Simulation summary

When the (001) surface of PdAu2 [Cmcm] (8.2 Å film) is calculated with DFT-LDA (remark: doubtful), the D(E) averaged from about 0.2 eV below to about 0.2 eV above EF is 0.381 states/eV per atom.

When the (110) surface of Co2CrSi [Fm-3m] (6.0 Å film) is calculated with GGA-PBE, the D(E) averaged from about 0.2 eV below to about 0.2 eV above EF is 1.068 states/eV per atom, the spin polarization ratio near the Fermi energy is 49.70 % and the maximum site-projected spin moment is 2.469 Bohr magnetons.

We ran GGA-PBE on a (001)-oriented surface of CrB-type NbB [Cmcm, #63] (thickness t = 4.8 Å) and found that its D(E) averaged from about 0.2 eV below to about 0.2 eV above EF is 0.400 states/eV per atom.

We ran GGA-PBEsol on hcp Ag and found that its D(E) averaged from about 0.2 eV below to about 0.2 eV above EF is 0.281 states/eV per atom and its mean carrier speed at the Fermi energy is 13.29 10⁵ m/s.

We ran DFT-LDA on a sheet of HfSnSe4 [P2/m, #10] (2-layer-thick film) and found that its D(E) averaged from about 0.2 eV below to about 0.2 eV above EF is 0.250 states/eV per atom.

When PtBi2 [I4/mmm] is calculated with GGA-PBEsol, the D(E) averaged from about 0.2 eV below to about 0.2 eV above EF is 0.436 states/eV per atom and the mean carrier speed at the Fermi energy is 7.590 10⁵ m/s.

We ran DFT-LDA on a (001)-oriented surface of B1 HfC (thickness t = 20.9 Å) and found that its D(E) averaged from about 0.2 eV below to about 0.2 eV above EF is 0.119 states/eV per atom.

When a (110)-oriented surface of Fe3Co2Ni [P4/mmm, #123] (thickness t = 6.1 Å) is calculated with GGA-PBE, the D(E) averaged from about 0.2 eV below to about 0.2 eV above EF is 0.731 states/eV per atom, the spin polarization ratio near the Fermi energy is -52.12 % and the maximum site-projected spin moment is 2.961 Bohr magnetons.

We ran GGA-PBEsol on a (110)-oriented surface of ScHfCu2 [P4/mmm, #123] (thickness t = 6.8 Å) and found that its D(E) averaged from about 0.2 eV below to about 0.2 eV above EF is 1.171 states/eV per atom.

We ran DFT-LDA on a (111)-oriented surface of fluorite-type NiSi2 (thickness t = 15.6 Å) and found that its D(E) averaged from about 0.2 eV below to about 0.2 eV above EF is 0.320 states/eV per atom.

We ran GGA-PBE on a (001)-oriented surface of TiCr2Si6 [C222, #21] (thickness t = 19.0 Å) (remark: doubtful) and found that its D(E) averaged from about 0.2 eV below to about 0.2 eV above EF is 0.598 states/eV per atom.

When a (110)-oriented surface of fcc Au (thickness t = 7.2 Å) is calculated with GGA-PBEsol, the D(E) averaged from about 0.2 eV below to about 0.2 eV above EF is 0.325 states/eV per atom.

We ran GGA-PBEsol on InBAs2 [R3m] and found that its D(E) averaged from about 0.2 eV below to about 0.2 eV above EF is 0.128 states/eV per atom.

When Te [Pm-3m] is calculated with r2SCAN+D3(BJ), the D(E) averaged from about 0.2 eV below to about 0.2 eV above EF is 0.544 states/eV per atom and the mean carrier speed at the Fermi energy is 16.09 10⁵ m/s.

When a (110)-oriented surface of Zr2PtZn [P4mm, #99] (thickness t = 4.7 Å) is calculated with GGA-PBEsol, the D(E) averaged from about 0.2 eV below to about 0.2 eV above EF is 0.906 states/eV per atom.

When a (100)-oriented surface of SrFe2O3 [Cmmm, #65] (thickness t = 5.8 Å) is calculated with GGA-PBEsol, the D(E) averaged from about 0.2 eV below to about 0.2 eV above EF is 0.600 states/eV per atom, the spin polarization ratio near the Fermi energy is -91.95 % and the maximum site-projected spin moment is 3.020 Bohr magnetons.

When a (0001)-oriented surface of Pr2O3 [P-3m1, #164] (thickness t = 5.9 Å) is calculated with GGA-PBEsol, the D(E) averaged from about 0.2 eV below to about 0.2 eV above EF is 2.259 states/eV per atom, the spin polarization ratio near the Fermi energy is 100 % and the maximum site-projected spin moment is 1.882 Bohr magnetons.

We ran GGA-PBE on the (110) surface of bcc Fe [Im-3m] (3.9 Å film) and found that its D(E) averaged from about 0.2 eV below to about 0.2 eV above EF is 1.145 states/eV per atom, its spin polarization ratio near the Fermi energy is -40.48 % and its maximum site-projected spin moment is 2.528 Bohr magnetons.

We ran r²SCAN on a (111) film of Ir2P (≈10 Å thick, Ir → Ni substitution at the outermost Ir sites) and found that its D(E) averaged from about 0.2 eV below to about 0.2 eV above EF is 0.374 states/eV per atom.

We ran DFT-LDA on a (11-20)-oriented surface of hexagonal MoP (thickness t = 8.0 Å) and found that its D(E) averaged from about 0.2 eV below to about 0.2 eV above EF is 0.959 states/eV per atom.

When a (111)-oriented surface of AuCu3-type ScIn3 [Pm-3m, #221] (thickness t = 12.9 Å) is calculated with revPBE, the D(E) averaged from about 0.2 eV below to about 0.2 eV above EF is 0.545 states/eV per atom.

We ran MS2 on a (110) film of Al2Cu (roughly 12 angstroms thick) and found that its D(E) averaged from about 0.2 eV below to about 0.2 eV above EF is 0.337 states/eV per atom.

When a (11-20)-oriented surface of ZrMoN2 [P-6m2, #187] (thickness t = 4.5 Å) is calculated with GGA-PBE, the D(E) averaged from about 0.2 eV below to about 0.2 eV above EF is 0.604 states/eV per atom.

We ran GGA-PBE on CoPd [P-6m2, #187] and found that its D(E) averaged from about 0.2 eV below to about 0.2 eV above EF is 0.968 states/eV per atom, its mean carrier speed at the Fermi energy is 3.547 10⁵ m/s, its spin polarization ratio near the Fermi energy is -72.84 % and its maximum site-projected spin moment is 1.985 Bohr magnetons. In the lab, CoPd (phase not stated) shows an ordered moment of 1.97 μB (for Co, neutron diffraction).

When a (001)-oriented surface of eta carbide (Fe2C) (thickness t = 4.2 Å) is calculated with GGA-PBE, the D(E) averaged from about 0.2 eV below to about 0.2 eV above EF is 0.888 states/eV per atom, the spin polarization ratio near the Fermi energy is -67.58 % and the maximum site-projected spin moment is 2.305 Bohr magnetons.

We ran GGA-PBE on a (11-20)-oriented surface of CoCuSi4 [R-3m, #166] (thickness t = 7.8 Å) (remark: doubtful) and found that its D(E) averaged from about 0.2 eV below to about 0.2 eV above EF is 0.330 states/eV per atom.

We ran r²SCAN on MgSc2Ga2 [P4/mbm, #127] (remark: doubtful) and found that its D(E) averaged from about 0.2 eV below to about 0.2 eV above EF is 0.610 states/eV per atom.

We ran GGA-PBE on a (10-10)-oriented surface of CoAg [R-3m, #166] (thickness t = 5.5 Å) and found that its D(E) averaged from about 0.2 eV below to about 0.2 eV above EF is 1.243 states/eV per atom, its spin polarization ratio near the Fermi energy is -73.28 % and its maximum site-projected spin moment is 1.834 Bohr magnetons.

We ran r2SCAN+rVV10+SOC on a sheet of HfSTe [P3m1, #156] (2-layer-thick film) and found that its D(E) averaged from about 0.2 eV below to about 0.2 eV above EF is 0.154 states/eV per atom.

When the (001) surface of orthorhombic LaTiO3 [Pnma] (8.3 Å film) is calculated with GGA-PBE, the D(E) averaged from about 0.2 eV below to about 0.2 eV above EF is 0.462 states/eV per atom.

When a (100)-oriented surface of SrAg2AlSb [I4mm, #107] (thickness t = 8.9 Å) is calculated with GGA-PBE (remark: doubtful), the D(E) averaged from about 0.2 eV below to about 0.2 eV above EF is 0.379 states/eV per atom.

When the (001) surface of Sr2AuC [Cmcm] (10.0 Å film) is calculated with GGA-PBE, the D(E) averaged from about 0.2 eV below to about 0.2 eV above EF is 1.160 states/eV per atom.